First-principles data

[HSE06] ZnSe (zinc(II) selenide): computed electronic band gap = 2.5 eV; vs observed: band gap = 2.67 eV (zincblende)